Calculated properties

Q: What does B3LYP-D4/C-PCM with no outer waters give for Mn(HO2)2(H2O)4⁺ (aq) (octahedral, quintet, ligand bound by 2 O, protonated at O ×2; ligand, in any protonation state: peroxide)?
A: The maximum harmonic vibrational wavenumber is 3831 1/cm.

Q: What does B3LYP-D4/C-PCM with no outer waters give for the [B(C2H4NO2)(OH)3]⁻ anion in water (tetrahedral, singlet, ligand bound by 1 amine N; ligand, in any protonation state: glycinate)?
A: The maximum harmonic vibrational wavenumber is 3821 1/cm.

Task: estimate the B3LYP-D4/C-PCM with no outer waters result for the aqueous [CeF(H2O)7]³⁺ ion (square antiprismatic, singlet).
Answer: maximum harmonic vibrational wavenumber 3815 1/cm

Task: estimate the B3LYP-D4/C-PCM with no outer waters result for the [Bi(OH)4]⁻ anion in water (seesaw, singlet).
Answer: maximum harmonic vibrational wavenumber 3785 1/cm

Q: What does B3LYP-D4/C-PCM with no outer waters give for [Bi(C2H3O2)(H2O)6]²⁺(aq) (dodecahedral, singlet, ligand bound by 2 carboxyl O; ligand, in any protonation state: acetate)?
A: The maximum harmonic vibrational wavenumber is 3824 1/cm.

Q: What does B3LYP-D4/C-PCM with no outer waters give for [Pd(H2O)4]²⁺(aq) (square planar, singlet)?
A: The maximum harmonic vibrational wavenumber is 3761 1/cm.

Task: estimate the B3LYP-D4/C-PCM with no outer waters result for the [Ga(C2O4)2(H2O)2]⁻ anion in water (octahedral, singlet, ligand bound by 4 carboxyl O; ligand, in any protonation state: oxalate).
Answer: maximum harmonic vibrational wavenumber 3799 1/cm

Task: estimate the B3LYP-D4/C-PCM with no outer waters result for the [Cu(C2H5O7P2)(H2O)4]⁻ anion in water (distorted square pyramidal, doublet, ligand bound by 1 phosphoryl O, protonated at alcohol O and phosphoryl O; ligand, in any protonation state: 1-hydroxyethane-1,1-diphosphonate).
Answer: maximum harmonic vibrational wavenumber 3817 1/cm

Task: estimate the B3LYP-D4/C-PCM with no outer waters result for [VF6]³⁻ dissolved in water (octahedral, triplet).
Answer: maximum harmonic vibrational wavenumber 463 1/cm

Task: estimate the B3LYP-D4/C-PCM with no outer waters result for aqueous-phase [Ti(C8H5O4)(OH)3(H2O)2] (distorted octahedral, singlet, ligand bound by 1 carboxyl O, protonated at carboxyl O; ligand, in any protonation state: phthalate).
Answer: maximum harmonic vibrational wavenumber 3813 1/cm

Q: What does B3LYP-D4/C-PCM with no outer waters give for aqueous [Mg(OH)(H2O)5]⁺ (octahedral, singlet)?
A: The maximum harmonic vibrational wavenumber is 3842 1/cm.

Q: What does B3LYP-D4/C-PCM with no outer waters give for aqueous [CoCl6]³⁻ (octahedral, singlet) (remark: a closed shell was kept, though an open one is lower)?
A: The maximum harmonic vibrational wavenumber is 285 1/cm.